Calculated properties

* polar orthorhombic (Pca21) HfO2 with Pr on 18.8% of the cation sites and compensating vacancies on 4.69% of the O sites, stress-free, one quasi-random Hf26Pr6O61 cell, single domain, axis 1 the long one and 3 along the polarization as counted from fluorite: r²SCAN+rVV10 (remark: not checked against measurements; the polar phase is strongly distorted) C11 349 GPa, C22 361 GPa, C33 357 GPa, C23 136 GPa, C13 119 GPa, C12 136 GPa
* polar Pca2₁ ZrO2 with cation-site Al and anion-site H fractions of 3.12% and 1.56% respectively, σ = 0, Zr31AlO63H SQS (one configuration), monodomain, direction 1 = longest axis, direction 3 = +P defined from the fluorite structure: HSE (remark: not checked against measurements) C11 335 GPa, C22 393 GPa, C33 386 GPa, C23 128 GPa, C13 96 GPa, C12 128 GPa
* Pca2₁ Hf0.5Zr0.5O2 with 12.5% Pr on cation sites, compensated by vacancies on 3.12% of O sites, σ = 0, Hf14Zr14Pr4O62 SQS (one configuration), monodomain, direction 1 = longest axis, direction 3 = +P defined from the fluorite structure: GGA-PBEsol (remark: not checked against measurements) C11 300 GPa, C22 347 GPa, C33 349 GPa, C23 127 GPa, C13 110 GPa, C12 135 GPa
* polar orthorhombic (Pca21) HfO2 with Sn on 6.25% of the cation sites, (001) film at 0% biaxial strain, one quasi-random Hf30Sn2O64 cell, single domain, axis 1 the long one and 3 along the polarization as counted from fluorite: r²SCAN+rVV10 (remark: not checked against measurements) C11 380 GPa, C22 413 GPa, C33 401 GPa, C23 130 GPa, C13 104 GPa, C12 147 GPa
* Sr and Hf co-doped wurtzite GaN (8.33% and 8.33% of cation sites, respectively), zero pressure, one Ga40Sr4Hf4N48 SQS, single-domain state: GGA-PBEsol (remark: not checked against measurements) C11 272 GPa, C12 123 GPa, C13 100 GPa, C33 280 GPa, C44 73 GPa
* polar orthorhombic (Pca21) ZrO2 with Mg on 3.12% of the cation sites, compensating vacancies on 1.56% of the O sites and uncompensated vacancies on 1.56% of the O sites, stress-free, one quasi-random Zr31MgO62 cell, single domain, axis 1 the long one and 3 along the polarization as counted from fluorite: LDA (remark: not checked against measurements) C11 376 GPa, C22 373 GPa, C33 362 GPa, C23 130 GPa, C13 127 GPa, C12 158 GPa
* wurtzite GaN with Sr on 4.17% of the cation sites and Ge on 4.17% of the cation sites, stress-free, one quasi-random Ga44Sr2Ge2N48 cell, single domain: LDA (remark: not checked against measurements) C11 335 GPa, C12 133 GPa, C13 104 GPa, C33 370 GPa, C44 87 GPa
* polar orthorhombic (Pca21) Hf0.5Zr0.5O2 with S on 1.56% of the anion sites, σ = 0, Hf16Zr16O63S SQS (one configuration), monodomain, direction 1 = longest axis, direction 3 = +P defined from the fluorite structure: GGA-PBEsol (remark: not checked against measurements) C11 372 GPa, C22 373 GPa, C33 359 GPa, C23 126 GPa, C13 112 GPa, C12 151 GPa
* HfO2:(Sc,V) in the polar Pca2₁ phase, on 9.38% and 9.38% of cation sites respectively, σ = 0, Hf26Sc3V3O64 SQS (one configuration), monodomain, direction 1 = longest axis, direction 3 = +P defined from the fluorite structure: r²SCAN+rVV10 (remark: not checked against measurements) C11 265 GPa, C22 354 GPa, C33 341 GPa, C23 108 GPa, C13 46 GPa, C12 94 GPa
* Pca2₁ Hf0.5Zr0.5O2 with 18.8% Pr on cation sites, compensated by vacancies on 4.69% of O sites, σ = 0, Hf13Zr13Pr6O61 SQS (one configuration), monodomain, direction 1 = longest axis, direction 3 = +P defined from the fluorite structure: r²SCAN+rVV10 (remark: not checked against measurements; the polar phase is strongly distorted) C11 310 GPa, C22 365 GPa, C33 362 GPa, C23 124 GPa, C13 104 GPa, C12 119 GPa
* wurtzite-structure ZnS with 4.17% of its cation sites occupied by Cd, zero pressure, one Zn46Cd2S48 SQS, single-domain state: GGA-PBEsol (remark: not checked against measurements) C11 124 GPa, C12 59 GPa, C13 46 GPa, C33 147 GPa, C44 28 GPa
* HfO2:(Mg,W) in the polar Pca2₁ phase, on 6.25% and 6.25% of cation sites respectively, σ = 0, Hf28Mg2W2O64 SQS (one configuration), monodomain, direction 1 = longest axis, direction 3 = +P defined from the fluorite structure: HSE (remark: not checked against measurements) C11 305 GPa, C22 392 GPa, C33 389 GPa, C23 121 GPa, C13 78 GPa, C12 115 GPa
* ZrO2:(Ba,W) in the polar Pca2₁ phase, on 3.12% and 3.12% of cation sites respectively, σ = 0, Zr30BaWO64 SQS (one configuration), monodomain, direction 1 = longest axis, direction 3 = +P defined from the fluorite structure: r²SCAN (remark: not checked against measurements) C11 238 GPa, C22 346 GPa, C33 334 GPa, C23 115 GPa, C13 59 GPa, C12 92 GPa
* polar Pca2₁ Hf0.5Zr0.5O2 with cation-site La and anion-site Cl fractions of 6.25% and 3.12% respectively, σ = 0, Hf15Zr15La2O62Cl2 SQS (one configuration), monodomain, direction 1 = longest axis, direction 3 = +P defined from the fluorite structure: HSE (remark: not checked against measurements) C11 316 GPa, C22 349 GPa, C33 353 GPa, C23 114 GPa, C13 84 GPa, C12 122 GPa
* polar Pca2₁ Hf0.5Zr0.5O2 with cation-site Y and anion-site F fractions of 12.5% and 6.25% respectively, σ = 0, Hf14Zr14Y4O60F4 SQS (one configuration), monodomain, direction 1 = longest axis, direction 3 = +P defined from the fluorite structure: r²SCAN+rVV10 (remark: not checked against measurements) C11 359 GPa, C22 378 GPa, C33 372 GPa, C23 129 GPa, C13 111 GPa, C12 144 GPa
* HfO2:(Y,W) in the polar Pca2₁ phase, on 12.5% and 6.25% of cation sites respectively, σ = 0, Hf26Y4W2O64 SQS (one configuration), monodomain, direction 1 = longest axis, direction 3 = +P defined from the fluorite structure: HSE (remark: not checked against measurements) C11 290 GPa, C22 372 GPa, C33 375 GPa, C23 120 GPa, C13 80 GPa, C12 110 GPa
* polar orthorhombic (Pca21) ZrO2 with Eu on 12.5% of the cation sites and compensating vacancies on 3.12% of the O sites, stress-free, one quasi-random Zr28Eu4O62 cell, single domain, axis 1 the long one and 3 along the polarization as counted from fluorite: r²SCAN (remark: not checked against measurements; a more distorted form of the stress-free polar phase is lower) C11 317 GPa, C22 355 GPa, C33 370 GPa, C23 132 GPa, C13 111 GPa, C12 132 GPa
* polar Pca2₁ ZrO2 with cation-site La and anion-site H fractions of 3.12% and 1.56% respectively, σ = 0, Zr31LaO63H SQS (one configuration), monodomain, direction 1 = longest axis, direction 3 = +P defined from the fluorite structure: HSE (remark: not checked against measurements) C11 335 GPa, C22 392 GPa, C33 384 GPa, C23 129 GPa, C13 97 GPa, C12 130 GPa
* wurtzite ZnO with Ce on 2.08% of the cation sites and compensating vacancies on 2.08% of the cation sites, stress-free, one quasi-random Zn46CeO48 cell, single domain: HSE (remark: not checked against measurements) C11 196 GPa, C12 109 GPa, C13 96 GPa, C33 212 GPa, C44 40 GPa
* HfO2:(Sr,W) in the polar Pca2₁ phase, on 3.12% and 3.12% of cation sites respectively, σ = 0, Hf30SrWO64 SQS (one configuration), monodomain, direction 1 = longest axis, direction 3 = +P defined from the fluorite structure: LDA (remark: not checked against measurements) C11 399 GPa, C22 402 GPa, C33 379 GPa, C23 137 GPa, C13 126 GPa, C12 162 GPa
* polar Pca2₁ HfO2 with cation-site Al and anion-site H fractions of 3.12% and 1.56% respectively, σ = 0, Hf31AlO63H SQS (one configuration), monodomain, direction 1 = longest axis, direction 3 = +P defined from the fluorite structure: HSE (remark: not checked against measurements) C11 358 GPa, C22 410 GPa, C33 404 GPa, C23 130 GPa, C13 101 GPa, C12 135 GPa
* Pca2₁ Hf0.75Zr0.25O2 with 3.12% Ca on cation sites, compensated by vacancies on 1.56% of O sites, σ = 0, Hf23Zr8CaO63 SQS (one configuration), monodomain, direction 1 = longest axis, direction 3 = +P defined from the fluorite structure: r²SCAN (remark: not checked against measurements) C11 366 GPa, C22 392 GPa, C33 392 GPa, C23 129 GPa, C13 111 GPa, C12 142 GPa
* HfO2:(Sr,Mo) in the polar Pca2₁ phase, on 3.12% and 3.12% of cation sites respectively, σ = 0, Hf30SrMoO64 SQS (one configuration), monodomain, direction 1 = longest axis, direction 3 = +P defined from the fluorite structure: HSE (remark: not checked against measurements) C11 273 GPa, C22 387 GPa, C33 379 GPa, C23 119 GPa, C13 69 GPa, C12 102 GPa
* wurtzite-structure ZnS with 16.7% of its cation sites occupied by Cd, zero pressure, one Zn40Cd8S48 SQS, single-domain state: HSE (remark: not checked against measurements) C11 114 GPa, C12 55 GPa, C13 43 GPa, C33 132 GPa, C44 26 GPa
* HfO2:(Y,W) in the polar Pca2₁ phase, on 6.25% and 3.12% of cation sites respectively, σ = 0, Hf29Y2WO64 SQS (one configuration), monodomain, direction 1 = longest axis, direction 3 = +P defined from the fluorite structure: r²SCAN+rVV10 (remark: not checked against measurements) C11 386 GPa, C22 402 GPa, C33 392 GPa, C23 130 GPa, C13 114 GPa, C12 149 GPa
* ZrO2:(Y,V) in the polar Pca2₁ phase, on 6.25% and 6.25% of cation sites respectively, σ = 0, Zr28Y2V2O64 SQS (one configuration), monodomain, direction 1 = longest axis, direction 3 = +P defined from the fluorite structure: r²SCAN (remark: not checked against measurements; the polar phase is strongly distorted) C11 261 GPa, C22 337 GPa, C33 376 GPa, C23 125 GPa, C13 90 GPa, C12 106 GPa
* wz-ZnO with Sn and compensating vacancies on 2.08% and 2.08% of the cation lattice sites, respectively, zero pressure, one Zn46SnO48 SQS, single-domain state: GGA-PBEsol (remark: not checked against measurements; the gap is narrow, which makes responses unsure) C11 189 GPa, C12 116 GPa, C13 99 GPa, C33 189 GPa, C44 35 GPa